According to DFT (LDA), monoclinic ZrTaW2C4 [C2/m] (at p = 4.5 GPa) has a DOS within ~0.2 eV of E_F of 0.242 states/eV per atom.